First-principles data

compound & system & functional & remark & result \\
\hline
planar-constrained hexagonal h-AlN with 16.7% of the cations replaced by Mg and 16.7% by Ti & stress-free, one quasi-random Al32Mg8Ti8N48 cell & DFT (PBEsol) & the same calculation in HSE06 missed its lab check & calculated band gap (counting any defect levels) 0.6 eV \\
bare Rh(111) & reaction Me* + H* → CH4 (ligand's removal by adsorbed hydrogen; following CH4 → Me* + H*), 0.99 nm² cell & transition-state theory on rev-vdW-DF2//r2SCAN+rVV10 & not checked against measurements; its electronic state is in doubt; r2SCAN+rVV10's magnetism here may be an artefact; the reference surface isn't in its lowest form & log10 of the rate constant of crossing the barrier in s⁻¹ (100 °C) 6.5; log10 of the rate constant of crossing the barrier in s⁻¹ (200 °C) 8.2; log10 of the rate constant of crossing the barrier in s⁻¹ (300 °C) 9.4; log10 of the rate constant of crossing the barrier in s⁻¹ (400 °C) 10.2 \\
the aqueous cleavage of the Si-O bond of Si(OH)3-OSi(OH)3 (a cluster model of SiO2) by HF with HCl & 3 further explicit waters, etchant at 1 mol/L, its parts already together, an alternative to the lowest path found, associative path & PBE0-D3(BJ)/SMD//B3LYP-D4 & this method missed its lab check & Gibbs energy barrier at 25 °C (largest rise from the reactants or any minimum reached first) 56.2 kJ/mol \\
β-ZrF4(100) with one added ZrF4 unit & ligand transfer F* + Hacac → acac* + HF, which hands acac to the added Zr atom (originally bonded to 6 F), 1.54 nm² cell & RPBE//r2SCAN+rVV10 & not checked against measurements & adsorption energy before reaction (negative if bound) 0.21 eV; reaction energy (from the separated reactants to the separated products, in the surface's lowest form found) -0.10 eV \\
bare (0001)-oriented cobalt surface & ordered monolayer of the phosphonic acid C6H7O3P (R-PO(OH)2 → RPO3* + H2, R = phenyl), 3.17 molecules per nm², 1 per cell & rev-vdW-DF2 & not checked against measurements & reaction energy per molecule (from the uncoated surface and the gas, negative if favourable) -1.53 eV; reaction energy per area (from the uncoated surface and the gas, negative if favourable) -4.8 eV/nm²; work function of the uncoated surface 5.23 eV \\
second transition state in the aqueous cleavage of the Si-O bond of SiH-O at a corner of the cage Si4O6, whose other corners bear H (a cluster model of hydrogen silsesquioxane) by acid hydrolysis with H3O⁺ & 3 further explicit waters, etchant at 1 mol/L, associative path; at this point: Si-O breaks and 2 H transfers & ωB97M-V/SMD//B3LYP-D4 & - & Si-O Wiberg bond order (bond to the leaving group) 0.40; intrinsic atomic orbital charge on the central Si 1.60 e; intrinsic atomic orbital charge on the leaving O -0.91 e \\
a-InGaZnO (In:Ga:Zn = 2:1:1) & O atom (bonded to 3 In and 1 Zn; 3.73 Å from the defect) at an O vacancy holding one H (charge -1; as H on metal; the missing O was bonded to 2 In and 1 Ga; nearest metals In at 1.9 Å, Ga at 2.1 Å, In at 2.3 Å, Zn at 2.7 Å and Zn at 3.2 Å) & r2SCAN meta-GGA & such values missed their lab check; a learned potential made the glass; it may ionize in a larger cell; metals trap two of the electrons, and in HSE06 such forms are almost never as stable as charge +1 & quadrupole coupling C_Q of ¹⁷O -2.28 MHz; field-gradient asymmetry η 0.74 \\
amorphous Ta$_{2}$O$_{5}$ capacitor with TiN(001) electrodes and 5.2 excess O atoms per nm² & Ta atom (bonded to 5 O at 1.80 to 1.99 Å; 5.1 Å into the amorphous Ta2O5 from the electrode's outer plane) in a stack & r2SCAN meta-GGA & one small model of the interface & Bader charge of Ta (ground state) 2.98 e \\
gas-phase reaction Ni(EtCp)2 + H2 → Ni(EtCp)H + EtCpH & - & PBE0-D3(BJ) & not checked against measurements & reaction enthalpy at 298 K 147.9 kJ/mol; reaction entropy at 298 K and 1 bar 78 J/(mol K) \\
O vacancy at the 180° domain wall on (100) in polar orthorhombic (Pca2₁) HfO$_{2}$ & with the tetragonal pattern kept and the polar layers in register, charge +2, defect at (0.25, 0.25, 0.25) of the non-polar parent's cell, 4-fold O site, one defect per 51 Å² of wall & r2SCAN on r2SCAN+rVV10 geometries & not checked against measurements; uncorrected for its images' field, which can attract the wall & size of its energy difference between the two domains 0.019 eV \\
SiH$_{2}$I$_{2}$ adsorbed at the Ru/Si-terminated (110) face of CsCl-type RuSi & - & optB88-vdW//rev-vdW-DF2 & the same calculation in rev-vdW-DF2 missed its lab check & adsorption energy (negative if bound) -1.72 eV; formation energy (against HI(g), SiH4(g) and H2(g)) -3.09 eV \\
parallel bilayer of ZrSe2 in AbC CaB stacking & sites lettered from the bottom, anions in capitals & HSE06-D3(BJ) on r2SCAN+rVV10 geometries & not checked against measurements; sensitive to the layer spacing, which this method didn't relax & energy relative to AbC AbC stacking 142.04 meV per unit cell \\